RhAs (space group Pnma), +1.6% uniaxial strain along [001], other dimensions held by r2SCAN => near-Fermi-level density of states (DOS, window half-width ≈ 0.2 eV) 0.450 states/eV per atom, uniaxial stress σ (positive in tension) 3.559 GPa
AgCoTi6 (space group I4/mmm) by r2SCAN => near-Fermi-level density of states (DOS, window half-width ≈ 0.2 eV) 1.047 states/eV per atom, Hill shear modulus 50.74 GPa, VRH-averaged elastic modulus E 134.9 GPa, elastic stiffness c11 194.0 GPa, elastic stiffness c12 93.76 GPa, elastic stiffness c13 116.7 GPa
InGa2Sc3N6 (space group Amm2), -2% biaxial strain in the (001) plane by PET-MAD-S 1.6 (machine-learned potential) => V/N 13 Å³ per atom
Cu5Lu (space group P6/mmm) by PET-OMat-S (machine-learned potential) => bulk modulus 115 GPa
In2SeTe (space group P63mc) by LDA => V/N 31 Å³ per atom
Cu2Ti (space group Cmcm) by r2SCAN => mass density 7.306 g/cm^3, nearest-neighbor distance averaged over all atoms 2.581 angstrom, unit-cell parameter a 3.739 angstrom, lattice parameter b 11.06 angstrom, lattice parameter c 3.845 angstrom, average first-shell bond length around the Cu site 2.646 angstrom
Zr3GeN (space group Cmcm) by PET-OMAD-S (machine-learned potential) => lowest Γ-point phonon frequency excluding acoustic modes (imaginary reported as negative) 112.9 1/cm
B2Cs4LiNaP4 (space group Cm) by r²SCAN+rVV10 => calculated Eg (direct) 2.271 eV